r2SCAN run on In3AgSr3 (C2/m) finished: mean Bader basin volume (Sr) = 22.9 Å³, mean Bader basin volume (Ag) = 30.5 Å³, mean Bader basin volume (In) = 42.2 Å³
r2SCAN run on CrZnN2 (I-42d) finished: mean Bader basin volume (Zn) = 10.5 Å³, mean Bader basin volume (Cr) = 8.5 Å³, mean Bader basin volume (N) = 12.9 Å³
r2SCAN run on ordered Sr0.5Ca0.5GaSi (P6_3/mmc) finished: mean Bader basin volume (Sr) = 19.9 Å³, mean Bader basin volume (Ca) = 14.7 Å³, mean Bader basin volume (Ga) = 23.4 Å³, mean Bader basin volume (Si) = 27.5 Å³
r2SCAN run on ordered Ta1.5Nb0.5Mn (P4/mmm) finished: mean Bader basin volume (Ta) = 16.0 Å³, mean Bader basin volume (Nb) = 16.5 Å³, mean Bader basin volume (Mn) = 14.2 Å³
r²SCAN+rVV10 run on Rb3Se2S (P-62m) finished: mean Bader basin volume (Rb) = 30.1 Å³, mean Bader basin volume (Se) = 42.1 Å³, mean Bader basin volume (S) = 36.1 Å³
r²SCAN+U run on Ba2NiUO6 (Fm-3m) finished: mean Bader basin volume (Ba) = 22.3 Å³, mean Bader basin volume (Ni) = 8.9 Å³, mean Bader basin volume (U) = 13.5 Å³, mean Bader basin volume (O) = 13.1 Å³
r2SCAN run on SnTi2Hf (Cmcm) finished: mean Bader basin volume (Hf) = 17.8 Å³, mean Bader basin volume (Ti) = 15.2 Å³, mean Bader basin volume (Sn) = 30.2 Å³
r2SCAN run on PtNb2Ti (P4_2/mmc) finished: mean Bader basin volume (Ti) = 11.4 Å³, mean Bader basin volume (Nb) = 15.6 Å³, mean Bader basin volume (Pt) = 24.8 Å³
r2SCAN run on AlV3Zr2 (R-3m) finished: mean Bader basin volume (Zr) = 17.0 Å³, mean Bader basin volume (V) = 17.2 Å³, mean Bader basin volume (Al) = 19.3 Å³
r2SCAN run on GaPdLaCa (Amm2) finished: mean Bader basin volume (Ca) = 15.5 Å³, mean Bader basin volume (La) = 26.0 Å³, mean Bader basin volume (Pd) = 31.3 Å³, mean Bader basin volume (Ga) = 30.6 Å³
r2SCAN run on Ga3Cu4La2Si (P-4m2) finished: mean Bader basin volume (La) = 21.6 Å³, mean Bader basin volume (Cu) = 16.2 Å³, mean Bader basin volume (Ga) = 17.8 Å³, mean Bader basin volume (Si) = 18.7 Å³
r2SCAN run on Mg (I4/mmm) finished: mean Bader basin volume (Mg) = 22.5 Å³